Simulation summary

HSE06 hybrid DFT run on orthorhombic Sb2Se3 (space group Pnma) finished: theoretical Eg (direct) = 1.419 eV, 50th-percentile optical transition energy = 3.260 eV; vs observed: smallest direct gap = 1.22 eV
CAM-B3LYP run on Hg3SSe2 (space group P3m1, trigonal), +2% uniaxial strain along [0001] finished: theoretical Eg (direct) = 2.172 eV
DD-RSH-CAM run on CClN (space group I4mm, tetragonal), at 4 GPa finished: theoretical Eg (direct) = 8.257 eV
DD-RSH-CAM run on LiNbO3-type MgTiO3 (space group R3c), +0.75% uniaxial strain along [1-100] finished: theoretical Eg (direct) = 6.846 eV; vs observed: unstrained MgTiO3 (R-3): band gap = 3.7 eV (298 K)
r2SCAN0 run on C5BCl2MnO5 (space group Fdd2, orthorhombic), at 1 GPa finished: theoretical Eg (direct) = 6.057 eV
HSE06 hybrid DFT run on K3VTe4 (space group I-43m) finished: theoretical Eg (direct) = 1.373 eV, elastic stiffness coefficient c11 = 26.41 GPa, elastic stiffness coefficient c12 = 5.41 GPa, elastic stiffness coefficient c44 = -2.27 GPa
PBEsol0 run on zincblende Si0.5Ge0.5 (space group F-43m, cubic), -1.2% uniaxial strain along [001] finished: theoretical Eg (direct) = 3.319 eV
PBE0 run on NiHgF6 (space group R-3) finished: theoretical Eg (direct) = 3.902 eV